First-principles data

r2SCAN meta-GGA gives orthorhombic CsCu5S3 an energy offset between the first and second valence bands of 0.08 eV.